Computed values

a-SiO2/a-InGaZnO4 stack (model 2), Ga atom (bonded to 3 O at 1.82 to 1.96 Å and 1 N at 1.91 Å; bonded to the added N; 4.1 Å into the amorphous InGaZnO4 from the interface) at an O vacancy with added N (charge +1; 2.2 Å into the amorphous InGaZnO4 from the interface) in a stack by PBEsol ΔSCF on HSE06 geometries (remark: atoms' shifts narrowly missed their lab check; one small model of the interface; includes a wider rearrangement of the stack; atoms move off their sites) -> Ga 2p binding energy shift with respect to the same atom without the defect 0.36 eV, Ga 2p core-level shift in the initial-state approximation, with respect to the same atom in the absence of the defect 0.62 eV, ΔEB^final(Ga 2p), screening term only, vs. the same atom without the defect -0.26 eV
diffusion of the pair of substitutional Mn and a vacancy on Ru sites along the Σ5 (310)[001] symmetric tilt grain boundary in CsCl-type RuAl by DFT-r2SCAN (remark: not checked against measurements; a path might leave an antisite behind) -> Em along [1-30] 4.06 eV, minimum migration barrier over directions, relative to the bulk value -0.75 eV, migration barrier in the easiest direction minus the bulk's, plus the segregation energy -1.75 eV
antiparallel bilayer of CdI2-type ZnBr2 on SnSe2 with AbC BaC stacking, sites lettered from the bottom, anions in capitals, strained to a common lattice by rev-vdW-DF2 (remark: not checked against measurements) -> electrostatic potential step Δφ across the slab (vacuum above minus below) 99.3 mV, interlayer shear mode of rigid layers 14.0 1/cm, layer-breathing mode (LBM) frequency for rigid layers 27.0 1/cm
α-aluminium oxide, Y-Si pair (Y_Al–Si_Al), charge 0, spin 1/2, about C3 symmetry, nucleus: Y with 6 O at 2.14 to 2.17 Å, part of the defect, 2.78 Å from the atom with the most spin by PBEsol on HSE06 geometries (remark: this charge is never the stable one; the isotropic part lacks core polarization) -> ⁸⁹Y isotropic hyperfine coupling constant -3.80 MHz, Y-89 axial HFCC b (A∥ = a_iso + 2b) -1.31 MHz
amorphous SiBCN with 8 at.% H (Si28B24N54C8H10 model), reaction B-N + CH3OH → B-OCH3 + H-N of one molecule with one B-N bond, lowest found in a search over such bonds by r2SCAN on r2SCAN+rVV10 geometries (remark: barely checked against measurements; the glass is a bond-switching model; this glass's gap and easiest reactions may be those of defects; probably about 0.2 eV too low, to judge by coupled cluster on molecules; the molecule may have easier ways to react; the attacked bond doesn't fully break) -> energy of the transition state with respect to the separated reactants (free molecule and glass) -0.24 eV
restructured pre-fluorinated wurtzite ZnO(10-10) carrying F, following adsorption of 4.5 HF nm⁻², removal of one surface atom as H2O(g), 1.34 nm² cell by rev-vdW-DF2//r2SCAN+rVV10 (remark: not checked against measurements; a rebuilt layer, which a real surface needn't reach; an upper bound) -> E_rem, lowest value among the sites found, any ligands sourced from the surface 1.70 eV
amorphous In-Ga-Zn-O (In:Ga:Zn = 1:3:6), In atom (bonded to 5 O and 1 H; to 6 O without the defect; 1.94 Å from the defect) at an O vacancy holding one H (charge -1; as H on metal; the missing O was bonded to 1 In, 1 Ga and 2 Zn; nearest metals Zn at 1.6 Å, Zn at 1.8 Å, Ga at 2.2 Å, In at 2.3 Å and Zn at 2.6 Å) by HSE06 on r2SCAN geometries (remark: such values missed their lab check, which had only other elements; a learned potential made the glass; it may ionize in a larger cell; metals trap two of the electrons, and in HSE06 such forms are almost never as stable as charge +1) -> C_Q (e²qQ/h) of ¹¹⁵In 289 MHz
orthorhombic hafnium dioxide (HfO2) [Pca21], N-N pair (N_O–N_O), charge +3, spin 1/2, on the O site with 3 Hf at a mean 2.10 Å and the O site with 4 Hf at a mean 2.18 Å, about C1 symmetry by DD-PBE0 on HSE06 geometries (remark: the electron may be partly the host's own) -> net spin magnetization summed over all Hf sites 0.10 electrons, net spin magnetization summed over all N sites 0.78 electrons, net spin magnetization summed over all O sites 0.12 electrons
a-Ga-Zn-O (cation ratio Ga:Zn = 1:1), O atom (bonded to 1 Ga and 3 Zn; 3.27 Å from the defect) at an O vacancy (charge +2; the missing O was bonded to 2 Ga and 1 Zn; nearest metals Zn at 2.0 Å, Ga at 2.2 Å, Ga at 2.9 Å, Zn at 3.3 Å and Ga at 3.5 Å) by DFT-r2SCAN (remark: not checked against measurements; a learned potential made the glass; without the cell's charged background, about 0.2 eV higher per unit of positive charge; with the core hole its sign may differ) -> ΔEB(O 1s, initial state) with respect to the pristine-film O average 0.54 eV, O 1s binding energy shift in the initial-state approximation, relative to the same atom without the defect -0.18 eV
the reaction Ni(CH3N(CH3)CH2C(CH3)O)* → Ni* + CH3N(CH3)CH2C(CH3)O* on Al-terminated Ni2Al3(10-11) by harmonic transition-state theory on rev-vdW-DF2 (remark: this method missed its lab check on barriers; the saddle has no imaginary mode on a rigid slab; a lower minimum than the products' lies just after the saddle; an earlier saddle may be higher) -> log10 of the reverse rate coefficient in s⁻¹ per surface site at 300 °C, for unit coverages of the reacting species 3.3
a-Al2O3-coated a-In3GaZn2O8, Al atom (bonded to 4 O at 1.74 to 1.84 Å; 2.1 Å from the defect's centre; 5.0 Å into the amorphous Al2O3 from the interface) at an O vacancy (charge 0; 5.2 Å into the amorphous Al2O3 from the interface) in a stack by PBEsol ΔSCF on HSE06 geometries (remark: atoms' shifts narrowly missed their lab check; one small model of the interface; the frozen core made Al's shifts 12% off in test molecules) -> Al 2p binding energy shift with respect to the same atom without the defect -0.15 eV, Al 2p core-level shift in the initial-state approximation, with respect to the same atom in the absence of the defect 0.14 eV, ΔEB^final(Al 2p), screening term only, vs. the same atom without the defect -0.29 eV
reaction Si2H6* + Cl* → SiH3SiH2* + HCl* on Si-terminated CoSi2(111) precovered with 9.0 Cl per nm², 1.12 nm² cell by harmonic transition-state theory on optB88-vdW//rev-vdW-DF2 (remark: the same calculation in rev-vdW-DF2 missed its lab check on clean surfaces' barriers; the surface itself rearranges; the layer rearranges into a higher form than its reference, and a lower one may exist; an adsorbed state may be short-lived; the barrier may be too high, as the path starts above the reactants' lowest state; may include a further rebuilding of the surface) -> log10 of the reverse rate coefficient in s⁻¹ per surface site at 300 °C, for unit coverages of the reacting species -0.9
aqueous complexation reaction [Hf(OH)6]²⁻ + C2H5NO2 = [Hf(C2H3NO2)(OH)4]²⁻ + 2 H2O, ligand, in any protonation state: acetohydroxamate by PBE0-D3(BJ)/SMD//B3LYP-D4 with 12 explicit outer waters (remark: not checked against measurements, and ωB97M-V/SMD's mean absolute error on binding constants is 2.5 log units; a structure keeps a stray imaginary mode) -> log K value for the reaction at 25 °C 5.8
α-cristobalite SiO2(101) with a single-silanol density of 4.9 nm⁻², band of the Zr-O stretch of OH bonded to Zr (mixed with the motion of the slab's own bonds; one mode per cell) at the reacting site after the step Zr-O-H* + HfCl4 → Zr-O-HfCl3* + HCl (earlier: ZrCl4 binds at O-H and loses Cl as HCl, then H2O replaces the grafted group's Cl with OH, releasing HCl (three times)), 1.6 nm² cell by r2SCAN+rVV10 (remark: not checked against measurements; the product may have lower forms; less sure, as it couples to atoms that were held) -> absolute IR intensity A per cell (E-field perpendicular to the surface) 0.4 km/mol
tetragonal iridium dioxide (IrO2) [P42/mnm], Au interstitial defect by DFT-r2SCAN (remark: not checked against measurements) -> solution energy of Au relative to bulk Au 7.20 eV
crystalline GaAlAs2 (P-4m2) with 3.4×10²⁰ cm⁻³ of Te impurities at 1.56% As-site occupancy, ordered alloy, periodic array of neutral dopants, at the undoped r2SCAN lattice, no spin-orbit coupling by LAK on r2SCAN geometries (remark: not checked against measurements) -> energy of the Γ valley above the CBM (undoped) 0.144 eV, Gamma-valley energy shift with respect to the CB edge due to doping -0.001 eV, energy of the conduction-band valley on the Γ→M line at 0.94 of its length relative to the CB minimum, undoped host 0.248 eV, doping-induced change in the separation from the CB minimum of the conduction valley at 0.94 along Γ→M -0.009 eV
(110) face of bare tantalum, ordered monolayer of the phosphonic acid C12H24F3O3P (R-PO(OH)2 → RPO3H* + ½ H2, R = 12,12,12-trifluorododecyl) by r2SCAN+rVV10 on rev-vdW-DF2 geometries (remark: not checked against measurements; a small difference, which magnifies errors) -> energy change per molecule added on taking the packing density from 3.26 to 3.72 per nm² (negative if energy is released) -1.7 eV, energy change per molecule added on taking the packing density from 3.72 to 4.35 per nm² (negative if energy is released) -3.8 eV
the reaction C2H2* → 2 CH* on Al-terminated θ-CuAl2(001) precovered with 5.5 N per nm², 1.46 nm² cell by harmonic transition-state theory on optB88-vdW//rev-vdW-DF2 (remark: the same calculation in rev-vdW-DF2 missed its lab check on clean surfaces' barriers; the surface itself rearranges; the barrier may be too high, as the path starts above the reactants' lowest state; the layer rearranges into a higher form than its reference, and a lower one may exist) -> log10 of the reverse rate coefficient in s⁻¹ per surface site at 300 °C, for unit coverages of the reacting species -9.8
(111) face of bare aluminum, ordered monolayer of the thiol C6H5F9S (R-SH → RS* + ½ H2, R = 1H,1H,2H,2H-perfluorohexyl), 3.63 molecules per nm², 1 per cell by rev-vdW-DF2 (remark: not checked against measurements; a thicker slab binds a little more weakly) -> per-molecule reaction energy ΔEr (from the uncoated surface and gaseous reactant, ΔEr < 0 favorable) -1.65 eV, area-normalised energy of reaction between the uncoated substrate and the vapour (negative when exothermic) -6.0 eV/nm²
gaseous CoCp, name: (cyclopentadienyl)cobalt by G0W0@ωB97X-D3(BJ)//ωB97X-D3(BJ) (remark: not checked against measurements) -> binding energy of occupied level 13, counted from the highest, with levels of like energy grouped 17.6 eV, binding energy of occupied level 14, counted from the highest, with levels of like energy grouped 22.0 eV, binding energy of occupied level 15, counted from the highest, with levels of like energy grouped 26.5 eV
bare amorphous InGaZnO4, one impact of a neutral 25 eV Ar atom, incident along the normal, on a line that passes 0.86 Å from O 2.0 Å below the top and 1.02 Å from Zn 2.0 Å below the top, slab at 0 K, depths below the host's highest atom, negative above it by r2SCAN molecular dynamics (remark: one trajectory, not a mean; a learned potential made the glass) -> nearest-neighbor distance of the projectile at t = 1.2 fs 3.85 angstrom, nearest-neighbor distance of the projectile at t = 7.1 fs 3.22 angstrom, nearest-neighbor distance of the projectile at t = 13 fs 2.61 angstrom, nearest-neighbor distance of the projectile at t = 19 fs 2.04 angstrom, nearest-neighbor distance of the projectile at t = 27.9 fs 1.55 angstrom, nearest-neighbor distance of the projectile at t = 50.4 fs 2.15 angstrom
amorphous Ga-Zn oxide (Ga:Zn = 1:2), O atom (neighbours Ga at 1.89 Å (which has 4 O), Zn at 2.00 Å (4 O), Zn at 2.04 Å (3 O), Zn at 2.11 Å (5 O); 2.8 Å from the defect) at an O vacancy (charge +2; the missing O was bonded to 1 Ga and 3 Zn; nearest metals Zn at 2.1 Å, Zn at 2.3 Å, Zn at 2.5 Å, Ga at 3.1 Å and Zn at 3.3 Å) by HSE06 ΔSCF on r2SCAN geometries (remark: not checked against measurements; a learned potential made the glass; includes a lasting rearrangement of the glass; without the cell's charged background, about 0.2 eV higher per unit of positive charge) -> O 1s BE shift vs. mean O BE of the defect-free film 0.20 eV
the aqueous reaction SiF3(Si(GeH3)2(SiH3)) + H2O → SiF3(OH) + SiH(GeH3)2(SiH3), undissociated molecules at 1 mol/L in pure water, no explicit solvent by ωB97M-V/SMD//B3LYP-D4 (remark: checked against only a few measurements) -> free-energy change ΔG from reactants to products at 25 °C -104.0 kJ/mol, electronic energy of reaction -81.2 kJ/mol
acetic acid adsorbed on fluorinated monoclinic ZrO2(001), with 7.5 bridging F per nm², coverage 0.93 per nm², intact by r2SCAN+rVV10 (remark: not checked against measurements) -> adsorption energy (negative if bound) -1.58 eV